Calculated properties

formula & system & theory & remark & result \\
\hline
non-crystalline HfO2 with 6.7 surface OH groups per square nanometer & reaction O-H* + HfI4 → O-HfI3* + HI at a full inhibitor layer of ethanol (bound by EtOH + OH* → C2H5O* + H2O; 5.9 per nm²), less one molecule per cell,, 1.19 nm² surface unit cell & ωB97M-V//r²SCAN+rVV10 & not checked against measurements; a lower path may exist; an unconfirmed saddle; one patch of a glass that a learned potential made & transition-state energy (relative to the separated reactants) 0.48 eV; activation barrier (from the adsorbed state) 1.41 eV; shift of the transition-state energy by the inhibitor (inhibited less uninhibited surface, each at its best site) 2.74 eV \\
non-crystalline SiO2 with 4.1 surface OH groups per square nanometer & reaction [C4H10O2Si]H* + Ru(EtCp)2 → [C4H10O2Si]Ru(EtCp)* + EtCpH (Ru(EtCp)2 = bis(ethylcyclopentadienyl)ruthenium) at a full inhibitor layer of butyltrihydroxysilane (bound by Si(nBu)(OH)3 + H* → SiC4H11O2* + H2O; 2.8 per nm²), 1.45 nm² surface unit cell & ωB97M-V//r²SCAN+rVV10 & not checked against measurements; one patch of a glass that a learned potential made; the slab has a lower form & transition-state energy (relative to the separated reactants) 1.26 eV; activation barrier (from the adsorbed state) 2.30 eV; reaction energy (from the separated reactants to the adsorbed products) 0.39 eV; reaction energy (from the separated reactants to the separated products) 1.85 eV \\
non-crystalline Al2O3 with 7.2 surface OH groups per square nanometer & reaction [C6H5S]* + Mo(CO)6 → [C6H5S]Mo(CO)5* + CO at a full inhibitor layer of benzenethiol (bound by PhSH + OH* → C6H5S* + H2O; 2.7 per nm²), 1.11 nm² surface unit cell & ωB97M-V//r²SCAN+rVV10 & not checked against measurements; from a constrained structure, not a true saddle; one patch of a glass that a learned potential made; the slab has a lower form & transition-state energy (relative to the separated reactants) 0.52 eV; activation barrier (from the adsorbed state) 1.43 eV \\
Ru (0001), bare & reaction TiCl4 → TiCl4* (between the inhibitors) at a full inhibitor layer of bis(dimethylamino)dimethylsilane (bound by SiMe2(NMe2)2 → SiC6H17N2* + ½ H2; 1.9 per nm²), 1.57 nm² surface unit cell & r²SCAN+rVV10 & not checked against measurements; the inhibitors move aside, over an unknown barrier; the top may be a constrained point on the way into the layer & transition-state energy (relative to the separated reactants) -0.97 eV \\